ordered Si<sub>0.5</sub>Sn<sub>0.5</sub> (10-10) surface (P6<sub>3</sub>mc), H-terminated 3.7 Å slab / HSE06@PBE / electron affinity (EA) 3.1 eV
ordered W<sub>0.5</sub>Mo<sub>0.5</sub>SSe (Pm), two-dimensional (2D) nanosheet, 3-layer stack / vdW-DF (remark: doubtful) / electron affinity (EA) 5.6 eV